First-principles data

crystal	space group	system	method	remark	result
cubic cobalt monoaluminide	Pm-3m	in compression along [100], other stresses relaxed	r2SCAN	run without spin, though a magnetic state lies lower at the highest stress; past the first instability in r2SCAN	lowest elastic wave modulus when strained 8% in compression -9.7 GPa; lowest elastic wave modulus when strained 12% in compression -66.6 GPa; lowest elastic wave modulus when strained 20% in compression -116.2 GPa; lowest elastic wave modulus when strained 30% in compression -130.1 GPa
cubic zirconium mononitride	Fm-3m	under a constant hydrostatic pressure of 4 GPa, in tension along [111], other stresses relaxed, stress and strain counted from the hydrostatic state	r2SCAN	-	smallest Christoffel matrix eigenvalue ρv² over all directions at 15% tensile strain 69.8 GPa; smallest Christoffel matrix eigenvalue ρv² over all directions at 20% tensile strain 17.7 GPa